Simulation summary

We ran HSE06 on the point defect Nb(Re) in SrReF6 (R-3, no. 148) (1 in 4) (remark: doubtful) and found that its computed width of the largest electronic gap close to EF is 2.079 eV.

When a two-dimensional crystal of ZrP2O6F2 is calculated with r2SCAN, the computed width of the largest electronic gap close to EF is 4.870 eV and the computed energy of the lowest unoccupied state relative to the highest occupied state is 4.870 eV.

When the point defect Ca(Sc)^0 (site 1 of 2) in CaSc2MoO6 (R3, no. 146) (40-atom cell) is calculated with HSE06, the computed width of the largest electronic gap close to EF is 2.231 eV, the computed energy of the lowest unoccupied state relative to the highest occupied state is 1.432 eV, the net spin magnetic moment per cell is 7 μ_B and the highest spin moment of any atom is 1.219 μ_B.

We ran mBEEF on the point defect Hg(Cd) (site 6 of 7) in Cd7S2Te5 (R3m, no. 160) (1 in 21) and found that its computed width of the largest electronic gap close to EF is 0.655 eV and its computed energy of the lowest unoccupied state relative to the highest occupied state is 0.655 eV.

We ran DD-r2SCANH on Se substituting for Cl in Rb2ZrClBr5 (I4mm) (1 in 4) (remark: doubtful: the cell's symmetry or starting geometry may have kept it from a lower structure) and found that its computed width of the largest electronic gap close to EF is 2.777 eV and its computed energy of the lowest unoccupied state relative to the highest occupied state is 2.777 eV.

In the lab, undoped Cu2ZnSiS4 (wurtz-stannite, Pmn21) shows a band gap of 2.99 eV (indirect, E perpendicular to c, extrapolated to 0 K). We ran LC-ωPBE on the point defect Se(S) (site 1 of 3) in wurtzite-stannite Cu2ZnSiS4 (1 in 16) and found that its computed width of the largest electronic gap close to EF is 7.511 eV and its computed energy of the lowest unoccupied state relative to the highest occupied state is 7.511 eV.

We ran revTPSS on Cl substituting for S (site 5 of 5) in Mg2Cd5S5Se2 (Cm) (20% Cl) and found that its computed width of the largest electronic gap close to EF is 0.933 eV and its computed energy of the lowest unoccupied state relative to the highest occupied state is 0.000 eV.

We ran vdW-DF3-opt2 on Br substituting for F (3-fold site) in KCd2F5 (Immm) (1 in 20) and found that its computed width of the largest electronic gap close to EF is 2.694 eV and its computed energy of the lowest unoccupied state relative to the highest occupied state is 2.694 eV.

We ran LDA on MgZn4Se5 (I-4, no. 82) and found that its computed width of the largest electronic gap close to EF is 1.202 eV and its computed energy of the lowest unoccupied state relative to the highest occupied state is 1.202 eV.

We ran MVS on MgHfTi2O7 (C2, no. 5) and found that its computed width of the largest electronic gap close to EF is 4.486 eV and its computed energy of the lowest unoccupied state relative to the highest occupied state is 4.486 eV.

We ran HSE06 on the point defect v(B)^0 (site 5 of 5) in Ga2B5P6Sb (R3m, no. 160) (42-atom cell) (remark: doubtful: a label or description may not fit the structure that was computed) and found that its computed width of the largest electronic gap close to EF is 0.794 eV and its computed energy of the lowest unoccupied state relative to the highest occupied state is 0.000 eV.

In experiments on Mg2GeO4 (spinel, Fd-3m), the optical gap is 5.1 eV (film, spectroscopic ellipsometry). When Mg2GeO4 (I41/amd) is calculated with HSE06, the computed width of the largest electronic gap close to EF is 5.282 eV and the computed energy of the lowest unoccupied state relative to the highest occupied state is 5.282 eV.

When Zn6SSe5 (R3, no. 146) is calculated with DD-RSH-CAM, the computed width of the largest electronic gap close to EF is 3.198 eV and the computed energy of the lowest unoccupied state relative to the highest occupied state is 3.198 eV.

When the point defect C(Ge) in Bi2Ge3O9 (P6_3/m, no. 176) (1 in 6) is calculated with r2SCAN, the computed width of the largest electronic gap close to EF is 3.555 eV and the computed energy of the lowest unoccupied state relative to the highest occupied state is 3.555 eV.

We ran SCAN on the point defect Sn(Pt)^0 in SnPtS4 (P3m1, no. 156) (24-atom cell) and found that its computed width of the largest electronic gap close to EF is 1.000 eV and its computed energy of the lowest unoccupied state relative to the highest occupied state is 1.000 eV.

When the point defect N(O) (1-fold site) in RbInMo2O8 (P-3m1, no. 164) (1 in 24) is calculated with LDA, the computed width of the largest electronic gap close to EF is 2.991 eV and the computed energy of the lowest unoccupied state relative to the highest occupied state is 0.000 eV.